Simulation summary

* C6Al2Cl10N2S4 (#2), at 6 GPa: rVV10 calculated smallest direct gap 0.859 eV
* Ca4Bi4O8IBr3 (#8), -0.5% biaxial strain in the (010) plane: HSE calculated bandgap energy 4.1 eV
* arsenic trioxide (#160), -3% uniaxial strain along [1-100]: HSE06+D3 (remark: doubtful) conduction-band effective mass 1.24 m0
* NbRuCoPt (#47), +3% biaxial strain in the (001) plane: HSE N(E) within ~0.2 eV of EF 0.280 states/eV per atom, average vF 6.545 10⁵ m/s
* Mn2Pd3Ag4Au2 (#12), spins alternating (001) planes: SCAN+rVV10 (remark: doubtful: it includes the strain energy of another functional's geometry) ΔE vs. FM start 19.39 meV per Mn atom
* TaNbMo14 (#65): MACE-MPA-0 (machine-learned potential) volume 16 Å^3/atom
* Zr3Nb3Ir2 (#25): GGA-PBEsol heat of formation -0.4 eV/atom
* KCrF6 (#148), spins parallel: SOGGA volume 14 Å^3/atom
* PbCd2SeTe2 (#139): GGA-PBEsol lowest optical phonon frequency at Γ (imaginary shown as negative) 28.92 cm^-1
* Hg8S3Se4Te (P4/mmm): MS2 (remark: doubtful) N(E) within ~0.4 eV of EF 0.366 states/eV per atom
* TiPd7 (#225), at 3 GPa: GFN1-xTB (tight binding) polycrystalline longitudinal elastic wave velocity vl 4.468 km s⁻¹, polycrystalline shear wave velocity 1.976 km s⁻¹, Debye temperature from elastic constants 268.0 K
* antifluorite magnesium germanide (#225), -1% uniaxial strain along [001]: GGA-PBEsol calculated bandgap energy 0.0 eV; vs observed: unstrained Mg2Ge (antifluorite, Fm-3m): band gap 0.54 eV (298 K)
* Li2NbVTe4 (#187): PET-OMat-S (machine-learned potential) (remark: without LO-TO splitting) top zone-centre optical mode 264 cm^-1
* WMo2SiN2 (#99): HSE (remark: doubtful: it includes the strain energy of another functional's geometry) heat of formation -0.1 eV/atom
* Bi6O8Te (R-3): r²SCAN calculated bandgap energy 2.1 eV
* Ta2TiMo5 (#139): r²SCAN volume 16 Å^3/atom